We ran PW6B95-D3(BJ)//ωB97X-D3(BJ) on the gas-phase ligand exchange Co(CH2CHCH2)(CO)3 + BCl3 → CoCl(CO)3 + BCl2CH2CHCH2 (remark: not checked against measurements; part of the path wasn't followed, so the barrier may be higher) and found that its enthalpy of the singlet transition state for step 1 of 2 relative to the separated reactants at 298 K is 68.3 kJ/mol.
When the gas-phase reaction Ru(cyclo[CHCHCHCHN])(EtCp) + Si(NH2)4 → Ru(cyclo[CHCHCHCHN])(NH2) + Si(NH2)3(cyclo[C(CH2CH3)CHCHCHCH]) (second reactant: a molecular model of an amino group; surface modeled: silicon nitride) is calculated with PBE0-D3(BJ)//ωB97X-D3(BJ) (remark: not checked against measurements), the enthalpy of the singlet transition state for step 2 of 2 relative to the separated reactants at 298 K is 223.5 kJ/mol.
When the gas-phase ligand exchange MoO2Br2 + In(CH3)3 → MoO2(CH3)Br + In(CH3)2Br is calculated with PBE0-D3(BJ)//ωB97X-D3(BJ) (remark: not checked against measurements; DFT didn't confirm the whole path; part of the path wasn't followed, so the barrier may be higher), the relative enthalpy ΔH of the singlet TS at 298 K (separated reactants as zero) is -10.9 kJ/mol.
We ran ωB97M-V//ωB97X-D3(BJ) on the gas-phase protolysis Ru(Me-amd)2(CO)2 + HCl → Ru(Me-amd)Cl(CO)2 + HMe-amd (HMe-amd: N,N'-dimethylacetamidine, Me-amd: N,N'-dimethylacetamidinate) (remark: this method missed its lab check on activation energies; DFT didn't confirm the whole path) and found that its enthalpy of the singlet transition state for step 2 of 2 relative to the separated reactants at 298 K is -19.5 kJ/mol.
When the gas-phase ligand exchange Nb((CH3)3CN)(N(CH3)2)3 + SiH2I2 → Nb((CH3)3CN)(N(CH3)2)2I + SiH2IN(CH3)2 is calculated with PBE0-D3(BJ)//ωB97X-D3(BJ) (remark: not checked against measurements), the enthalpy of the singlet transition state for step 2 of 2 relative to the separated reactants at 298 K is -46.6 kJ/mol.
When the gas-phase addition of NH3 to CrO2Cl2 to form Cr(NH2O)(OH)Cl2 is calculated with ωB97M-V//ωB97X-D3(BJ) (remark: not checked against measurements; part of the path wasn't followed, so the barrier may be higher), the enthalpy of the transition state at 298 K relative to the separated reactants for step 1 of 2 on the triplet pathway is 84.6 kJ/mol.
We ran r2SCAN-D4//ωB97X-D3(BJ) on the homogeneous gas reaction in which HfI4 and TiCl4 swap ligands to yield HfClI3 and TiCl3I (remark: not checked against measurements; a lower saddle may exist) and found that its enthalpy of the singlet transition state for step 1 of 2 relative to the separated reactants at 298 K is -2.8 kJ/mol.
When the gas-phase oxidative addition Ru(CH2CHCH2)2 + CH4 → RuH(CH2CHCH2)2(CH3) is calculated with ωB97M-V//ωB97X-D3(BJ) (remark: this method missed its lab check on activation energies), the enthalpy of the singlet transition state for step 2 of 2 relative to the separated reactants at 298 K is 27.0 kJ/mol.
We ran r2SCAN-D4//ωB97X-D3(BJ) on the homogeneous gas reaction in which Ti(CH3)2I2 and Al(CH3)3 swap ligands to yield Ti(CH3)3I and Al(CH3)2I (remark: not checked against measurements; a lower saddle may exist; part of the path wasn't followed, so the barrier may be higher) and found that its relative enthalpy ΔH of the singlet TS at 298 K (separated reactants as zero) is 24.0 kJ/mol.
We ran PBE0-D3(BJ)//ωB97X-D3(BJ) on the protonolysis reaction TaI5 + HN(CH3)2 → Ta(N(CH3)2)I4 + HI in the gas phase (remark: the same calculation in ωB97M-V missed its lab check on activation energies; part of the path wasn't followed, so the barrier may be higher) and found that its enthalpy of the singlet transition state for step 1 of 2 relative to the separated reactants at 298 K is 12.1 kJ/mol.
When oxygen atom transfer between Ir(CH2CHCH2)(CO)3 and N2O to give IrO(CH2CHCH2)(CO)3 and N2 in the gas phase is calculated with ωB97M-V//ωB97X-D3(BJ) (remark: this method missed its lab check on activation energies; a far lower saddle may exist), the enthalpy of the singlet transition state for step 1 of 2 relative to the separated reactants at 298 K is 179.0 kJ/mol.
When the gas-phase oxidative addition Mo(CH2CHCHCH2)2 + SiH4 → MoH(CH2CHCHCH2)2(SiH3) is calculated with PW6B95-D3(BJ)//ωB97X-D3(BJ) (remark: the same calculation in ωB97M-V missed its lab check on activation energies; a lower saddle may exist; part of the path wasn't followed, so the barrier may be higher), the transition-state enthalpy at 298 K relative to the separated reactants, triplet path is -15.4 kJ/mol.
When the gas-phase ligand exchange Ta(CH3O)5 + AlCl3 → Ta(CH3O)4Cl + Al(CH3O)Cl2 is calculated with ωB97M-V//ωB97X-D3(BJ) (remark: not checked against measurements), the enthalpy of the singlet transition state for step 1 of 2 relative to the separated reactants at 298 K is -166.3 kJ/mol.
When the ligand-exchange reaction Cu(acac)2(g) + Al(C2H5)3(g) → Cu(C2H5)(acac)(g) + Al(C2H5)2(acac)(g) (acac: acetylacetonate) is calculated with ωB97M-V//ωB97X-D3(BJ) (remark: not checked against measurements; a far lower saddle may exist), the relative enthalpy of the transition state at 298 K, doublet path, step 1/2, versus separated reactants is -24.9 kJ/mol.
We ran PW6B95-D3(BJ)//ωB97X-D3(BJ) on the homogeneous gas reaction in which BBr3 and BCl3 swap ligands to yield BBr2Cl and BBrCl2 (remark: not checked against measurements) and found that its enthalpy of the singlet transition state for step 1 of 2 relative to the separated reactants at 298 K is 59.8 kJ/mol.
When the gas-phase silylation IrCl(CO)3 + SiHCl3 → Ir(SiCl3)(CO)3 + HCl is calculated with PW6B95-D3(BJ)//ωB97X-D3(BJ) (remark: not checked against measurements), the enthalpy of the singlet transition state for step 1 of 2 relative to the separated reactants at 298 K is 45.9 kJ/mol.